Simulation summary

orthorhombic CoIr₂Zn₅ (Pbam); r²SCAN+rVV10; V/N 13 Å³/atom
rhombohedral HfZrReTc₃ (R3m); DFT (r2SCAN); crystallographic density D_x 12.23 g/cm³; energy relative to competing phases 33 meV per atom; cohesive energy E_c 6.75 eV atom⁻¹; DOS at the Fermi level 1.11 per eV per atom
orthorhombic Li₂GeO₃ (lithium metagermanate) (Cmc2₁); DFT (PBEsol); net spin moment 0.0 μB per atom
monoclinic Al₂ZrTe₆ (Pm); r²SCAN+D4; V/N 34 Å³/atom
Na3AuO (Pm-3m); DFT (r2SCAN); V/N 19 Å³/atom
AgAlCl4 (I-4), start: r²SCAN; G0W0@r²SCAN; G0W0-corrected r2SCAN minimum direct band gap 6.57 eV; E_g,dir − E_g (G0W0 on r2SCAN) 0.16 eV
monoclinic K₅Co₂F₁₂ (C2/m); r²SCAN+U; E_f -2.6 eV atom⁻¹
monoclinic Mo₃HSI₃ (C2/m); DFT (r2SCAN); E_f -0.4 eV atom⁻¹
triclinic Co₂O₂(SO₄)·3H₂O (P1); r²SCAN+rVV10; crystallographic density D_x 2.93 g/cm³; energy relative to competing phases 32 meV per atom; cohesive energy E_c 4.14 eV atom⁻¹
cubic RbAu (rubidium auride) (Pm-3m); r²SCAN+rVV10; E_f -0.2 eV atom⁻¹
Li4BaS3 (I-42m); r²SCANh; calculated VBM–CBM gap 3.1 eV
LiNiAc2O6 (Fm-3m); DFT (r2SCAN); V/N 12 Å³/atom
LiPbF3 (Imma); DFT (PBE); E_f -2.6 eV atom⁻¹
TiSnF8 (C2); r²SCAN+rVV10; calculated VBM–CBM gap 4.8 eV
BiScF6 (Imma); DFT (PBE); E_f -3.2 eV atom⁻¹
tetragonal InMo₄O₆ (P4/mbm); DFT (r2SCAN); calculated VBM–CBM gap 0.0 eV